## CdUO2(TeO3)2 (space group C2/m, monoclinic)
r2SCAN+rVV10 shifted to the HSE06 gap results
E_onset (direct absorption, α = 1/μm): 4.28 eV
calculated absorption onset energy minus bandgap: 0.46 eV
E_onset (direct absorption, α = 10/μm): 4.72 eV
coefficient of direct absorption for 589 nm light: 0.00 per μm
ideal PCE at 0.5 μm absorber thickness (direct transitions only): 0.0 %